Computed values

compound  system  functional  remark  shortest N(ads)–N(surf) bond [Å]
NO/θ-TaN(0001) with a full monolayer of NH on the next-layer N positions  coverage 1.12 per nm², intact  vdW-DF2  an idealized termination; a bond of the surface opens  1.36